Formula & Symmetry & System & Theory & Remark & Result \\
\hline
trigonal tellurium (Te) & P3$_{1}$21 & substitutional Sn, substituted fraction x = 1/27 & OFR2 & doubtful: it includes the strain energy of another functional's geometry & substitution energy -0.13 eV \\
Mg7CoGe6O21 & P-1 & close pair & r2SCANh & - & calculated gap between filled and empty levels 2.453 eV; net spin moment of the cell 2 μB; largest spin moment on one atom 0.884 μB \\
monoclinic ordered FrCl$_{0.4}$I$_{0.6}$ & C2/m & - & SOGGA & - & calculated band gap 3.53 eV \\
rhombohedral Ti$_{2}$Co$_{3}$Ir$_{3}$ & R$\bar{3}$m & - & r²SCAN & - & volume 12.9 Å³/atom \\
tetragonal TiIr$_{2}$Ga & I4/mmm & (100) slab, 8.1 Å thick film & GGA-PBEsol & - & work function 4.59 eV \\
monoclinic In$_{3}$Al$_{2}$NP$_{4}$ & Cm & - & GGA-PBEsol & - & formation energy -0.32 eV/atom \\
Ru4Pt & P63/mmc & (10-10) surface, 9.4 Å film & HSE & doubtful: it includes the strain energy of another functional's geometry & surface energy 2.93 J/m2 \\
full-Heusler MgPd$_{2}$Sb & - & (110) slab, 11.4 Å thick film & r2SCAN+SOC & - & surface energy 0.77 J/m2 \\